{"compound": "SrEuSn2O6", "space_group": "Cmmm", "method": "r2SCAN", "calculated Eg [eV]": 0.00}
{"compound": "CsTiCl3", "space_group": "Imm2", "method": "r²SCAN+rVV10", "atomic volume [Å^3/atom]": 27.1}
{"compound": "Sr3SnH2", "space_group": "Cmcm", "method": "r2SCAN", "formation enthalpy [eV atom⁻¹]": -0.71}
{"compound": "Ba2Pb(AsO4)2", "space_group": "R-3m", "method": "r2SCAN", "volumetric mass density [g cm⁻³]": 6.30, "energy above the convex hull of competing phases [meV per atom]": 11, "atomisation energy per atom [eV atom⁻¹]": 4.88}
{"compound": "Nb6InSn", "space_group": "Pm-3", "method": "PBE", "energy above the convex hull of competing phases [meV per atom]": 13}
{"compound": "Mn4Fe6O12Se", "space_group": "I-43m", "method": "r²SCAN+U", "atomic volume [Å^3/atom]": 15.7}
{"compound": "K3SbSe4", "space_group": "I-43m", "method": "r²SCAN+rVV10", "net magnetization [μB per atom]": 0.00}
{"compound": "NaB3O5", "space_group": "P21/c", "method": "r²SCAN+rVV10", "rigidity modulus [GPa]": 38, "Young's modulus E [GPa]": 93}